Simulation summary

Compound & Space group & Method & Result \\
\hline
CsMgP₃Zn₃ & Pmm2 & r²SCAN shifted to the HSE06 gap & n(0) 2.82; ε∞ 7.94; optical constant n at 589 nm 3.13; birefringence Δn at long wavelengths 0.105; optical anisotropy Δn (589 nm) 0.172; energy at which direct absorption first reaches 1 per micrometre 2.35 eV \\
alpha-lithium hexahydroaluminate & - & r²SCAN shifted to the HSE06 gap & n(0) 1.82; ε∞ 3.33; optical constant n at 589 nm 1.87; birefringence Δn at long wavelengths 0.020; optical anisotropy Δn (589 nm) 0.023; Abbe number Vd 26 \\
PuSBr & Pmmn & r²SCAN+rVV10 shifted to the HSE06 gap & n(0) 2.14; ε∞ 4.57; optical constant n at 589 nm 2.23; birefringence Δn at long wavelengths 0.150; optical anisotropy Δn (589 nm) 0.194; Abbe number Vd 14 \\
Ba₂HgO₃ & R3̄m & r²SCAN shifted to the HSE06 gap & n(0) 1.92; ε∞ 3.70; optical constant n at 589 nm 1.98; birefringence Δn at long wavelengths 0.204; optical anisotropy Δn (589 nm) 0.235; Abbe number Vd 20 \\
C₁₃H₁₅F₃N₂OS & P2₁ & r²SCAN+rVV10 shifted to the HSE06 gap & n(0) 1.62; ε∞ 2.64; optical constant n at 589 nm 1.65; birefringence Δn at long wavelengths 0.114; optical anisotropy Δn (589 nm) 0.123; Abbe number Vd 37 \\
AgPuCl6 & R-3 & r²SCAN+rVV10 shifted to the HSE06 gap & n(0) 2.61; ε∞ 6.83; optical constant n at 589 nm 2.16; birefringence Δn at long wavelengths 0.130; optical anisotropy Δn (589 nm) 0.220; energy at which direct absorption first reaches 1 per micrometre 1.14 eV \\
BiInNi₂Zr₂ & I4̄2d & r²SCAN shifted to the HSE06 gap & n(0) 4.71; ε∞ 22.2; optical constant n at 589 nm 4.55; birefringence Δn at long wavelengths 0.005; optical anisotropy Δn (589 nm) 0.019; energy at which direct absorption first reaches 1 per micrometre 0.73 eV \\
Gd₃O₈Re & P2₁/c & r²SCAN shifted to the HSE06 gap & n(0) 2.36; ε∞ 5.57; optical constant n at 589 nm 2.50; birefringence Δn at long wavelengths 0.045; optical anisotropy Δn (589 nm) 0.057; Abbe number Vd 12 \\
FeSSe & Pmn2₁ & r²SCAN shifted to the HSE06 gap & n(0) 3.70; ε∞ 13.7; optical constant n at 589 nm 4.48; birefringence Δn at long wavelengths 0.396; optical anisotropy Δn (589 nm) 0.662; energy at which direct absorption first reaches 1 per micrometre 2.30 eV \\
CuF₆LiSc & P4₂nm & r²SCAN shifted to the HSE06 gap & n(0) 1.47; ε∞ 2.17; optical constant n at 589 nm 1.48; birefringence Δn at long wavelengths 0.006; optical anisotropy Δn (589 nm) 0.006; Abbe number Vd 86 \\
BiNaS₄Sr₂ & Imma & r²SCAN shifted to the HSE06 gap + spin-orbit coupling & n(0) 2.56; ε∞ 6.57; optical constant n at 589 nm 2.95; birefringence Δn at long wavelengths 0.141; optical anisotropy Δn (589 nm) 0.327; energy at which direct absorption first reaches 1 per micrometre 2.18 eV \\
AcO₄V & I4₁/amd & r²SCAN shifted to the HSE06 gap & n(0) 1.95; ε∞ 3.82; optical constant n at 589 nm 2.00; birefringence Δn at long wavelengths 0.149; optical anisotropy Δn (589 nm) 0.162; Abbe number Vd 30 \\
AsCoO₆Sb & P3̄1c & r²SCAN+U shifted to the HSE06 gap & n(0) 1.97; ε∞ 3.87; optical constant n at 589 nm 2.01; birefringence Δn at long wavelengths 0.078; optical anisotropy Δn (589 nm) 0.078; Abbe number Vd 35 \\
La₃O₂₄Y₁₃ & C2 & r²SCAN shifted to the HSE06 gap & n(0) 1.90; ε∞ 3.62; optical constant n at 589 nm 1.93; birefringence Δn at long wavelengths 0.004; optical anisotropy Δn (589 nm) 0.004; Abbe number Vd 42 \\
FH₃Sr₂ & Pmc2₁ & r²SCAN shifted to the HSE06 gap & n(0) 1.78; ε∞ 3.16; optical constant n at 589 nm 1.82; birefringence Δn at long wavelengths 0.019; optical anisotropy Δn (589 nm) 0.023; Abbe number Vd 28 \\
BaSiSr & Pnma & r²SCAN shifted to the HSE06 gap & n(0) 3.85; ε∞ 14.8; optical constant n at 589 nm 3.61; birefringence Δn at long wavelengths 0.359; optical anisotropy Δn (589 nm) 0.911; energy at which direct absorption first reaches 1 per micrometre 0.37 eV \\
KCrAs2O7 & P-1 & r²SCAN+U shifted to the HSE06 gap & n(0) 1.75; ε∞ 3.05; optical constant n at 589 nm 1.77; birefringence Δn at long wavelengths 0.035; optical anisotropy Δn (589 nm) 0.037; Abbe number Vd 42 \\
La₃MoN₅ & I4/mcm & r²SCAN shifted to the HSE06 gap & n(0) 2.91; ε∞ 8.46; optical constant n at 589 nm 3.30; birefringence Δn at long wavelengths 0.096; optical anisotropy Δn (589 nm) 0.248; energy at which direct absorption first reaches 1 per micrometre 2.13 eV \\
NaTlS2 & R-3m & r²SCAN shifted to the HSE06 gap & n(0) 2.65; ε∞ 7.01; optical constant n at 589 nm 3.02; birefringence Δn at long wavelengths 0.134; optical anisotropy Δn (589 nm) 0.192; energy at which direct absorption first reaches 1 per micrometre 2.22 eV \\
C₁₁H₁₀N₂ & P1̄ & r²SCAN+rVV10 shifted to the HSE06 gap & n(0) 1.82; ε∞ 3.31; optical constant n at 589 nm 1.88; birefringence Δn at long wavelengths 0.506; optical anisotropy Δn (589 nm) 0.575; Abbe number Vd 19 \\
NiCo2O6 & Cmce & r²SCAN+U+rVV10 shifted to the HSE06 gap & n(0) 2.90; ε∞ 8.40; optical constant n at 589 nm 3.31; birefringence Δn at long wavelengths 0.721; optical anisotropy Δn (589 nm) 0.928; energy at which direct absorption first reaches 1 per micrometre 2.47 eV \\
B₂O₅Te & C2/c & r²SCAN+rVV10 shifted to the HSE06 gap & n(0) 1.75; ε∞ 3.08; optical constant n at 589 nm 1.78; birefringence Δn at long wavelengths 0.083; optical anisotropy Δn (589 nm) 0.087; Abbe number Vd 38 \\
Br₂NpS₂ & C2/m & r²SCAN+rVV10 shifted to the HSE06 gap & n(0) 2.24; ε∞ 5.02; optical constant n at 589 nm 2.66; birefringence Δn at long wavelengths 0.200; optical anisotropy Δn (589 nm) 0.645; energy at which direct absorption first reaches 1 per micrometre 2.11 eV \\
C₁₃H₁₈N₆O & P1̄ & r²SCAN+rVV10 shifted to the HSE06 gap & n(0) 1.77; ε∞ 3.14; optical constant n at 589 nm 1.83; birefringence Δn at long wavelengths 0.271; optical anisotropy Δn (589 nm) 0.322; Abbe number Vd 18 \\
KBiP2S6 & P21 & r²SCAN shifted to the HSE06 gap & n(0) 2.45; ε∞ 6.02; optical constant n at 589 nm 2.63; birefringence Δn at long wavelengths 0.080; optical anisotropy Δn (589 nm) 0.094; Abbe number Vd 10 \\
C₆H₈N₂NiO₄S & Cmcm & r²SCAN+rVV10 shifted to the HSE06 gap & n(0) 1.82; ε∞ 3.32; optical constant n at 589 nm 1.87; birefringence Δn at long wavelengths 0.208; optical anisotropy Δn (589 nm) 0.261; Abbe number Vd 22 \\
potassium scandium double tungstate (KScW₂O₈) & C2/c & r²SCAN shifted to the HSE06 gap & n(0) 2.14; ε∞ 4.57; optical constant n at 589 nm 2.20; birefringence Δn at long wavelengths 0.071; optical anisotropy Δn (589 nm) 0.080; Abbe number Vd 26 \\
AsLiNiO₄ & Imma & r²SCAN+U shifted to the HSE06 gap & n(0) 1.88; ε∞ 3.55; optical constant n at 589 nm 1.92; birefringence Δn at long wavelengths 0.006; optical anisotropy Δn (589 nm) 0.008; Abbe number Vd 40 \\
AsNa & P2₁/c & r²SCAN shifted to the HSE06 gap & n(0) 2.95; ε∞ 8.72; optical constant n at 589 nm 3.56; birefringence Δn at long wavelengths 0.384; optical anisotropy Δn (589 nm) 0.475; energy at which direct absorption first reaches 1 per micrometre 1.26 eV \\
yttrium thiophosphate (YPS₄) & I4₁/acd & r²SCAN shifted to the HSE06 gap & n(0) 2.35; ε∞ 5.54; optical constant n at 589 nm 2.46; birefringence Δn at long wavelengths 0.049; optical anisotropy Δn (589 nm) 0.056; Abbe number Vd 16 \\
At₂H₁₂Sr₇ & P6̄ & r²SCAN shifted to the HSE06 gap & n(0) 2.03; ε∞ 4.12; optical constant n at 589 nm 2.11; birefringence Δn at long wavelengths 0.020; optical anisotropy Δn (589 nm) 0.030; Abbe number Vd 19 \\
Sr2MgTe3 & Pnma & r²SCAN+rVV10 shifted to the HSE06 gap & n(0) 2.43; ε∞ 5.91; optical constant n at 589 nm 2.61; birefringence Δn at long wavelengths 0.033; optical anisotropy Δn (589 nm) 0.049; energy at which direct absorption first reaches 1 per micrometre 2.94 eV \\